DFT results

orthorhombic Y₂Sn₃ [Cmcm, #63] | DFT-PBEsol | average volume per atom 27.4 A^3/atom
tetragonal RbCuWO₄ [I4̄, #82], (001) in-plane biaxial strain of +3% | CHGNet 0.3.0 (machine-learned potential) | average volume per atom 21.4 A^3/atom